Ni2TiIn(100) (space group #225), terminated by half a layer of Ni over TiIn / DFT-r2SCAN / tensile surface stress averaged over directions 2.2 N/m
Mg2ZnS3(010) (space group #9), terminated by MgZnS2 over Mg2S2 / DFT-r2SCAN / tensile surface stress averaged over directions 0.0 N/m
HfZr5N5(001) (space group #12), terminated by half a layer of Zr over ZrN / DFT-r2SCAN / tensile surface stress averaged over directions 1.5 N/m
IrCuZn2(001) (space group #123), terminated by half a layer of Zn over IrCu / DFT-r2SCAN / tensile surface stress averaged over directions 1.0 N/m
Zr3Ru3Ge2Si(10-10) (space group #189), terminated by Zr over Ge / DFT-r2SCAN / tensile surface stress averaged over directions 4.1 N/m
Ca3Ga2O6(001) (space group #139), terminated by O over Ca / DFT-r2SCAN / tensile surface stress averaged over directions 2.1 N/m
Zr5C4N(0001) (space group #166), terminated by half a layer of N over Zr / DFT-r2SCAN / tensile surface stress averaged over directions -2.7 N/m
ordered Hg0.125Cd0.875Te(110) (space group #216), terminated by half a layer of Cd4Te4 over HgCd3Te4 / r2SCAN+rVV10 / tensile surface stress averaged over directions 0.2 N/m
V2Te2O9(010) (space group #43), terminated by O over O and V / DFT-r2SCAN / tensile surface stress averaged over directions 0.9 N/m
LaIr2B2(111) (space group #70), terminated by La over B / DFT-r2SCAN / tensile surface stress averaged over directions 1.6 N/m
BaZn2F6(10-10) (space group #162), terminated by 2 F over Zn / DFT-r2SCAN / tensile surface stress averaged over directions 0.2 N/m
Heusler TbAg2In(111), terminated by half a layer of In over Ag / DFT-r2SCAN / tensile surface stress averaged over directions 0.7 N/m
C7H5LaO7S(100) (space group #2), terminated by H (out of 4 H) over H, O, O, O, C, 3 H (out of 4 H) and LaO / r2SCAN+rVV10 / tensile surface stress averaged over directions 0.4 N/m
YNiPb(001) (space group #62), terminated by Y over NiPb / DFT-r2SCAN / tensile surface stress averaged over directions 1.6 N/m
WRu3(100) (space group #59), terminated by WRu3 over WRu3 / DFT-r2SCAN / tensile surface stress averaged over directions 3.1 N/m
Mn3FeCo4(101) (space group #123), terminated by half a layer of Fe over Co / DFT-r2SCAN / tensile surface stress averaged over directions 1.3 N/m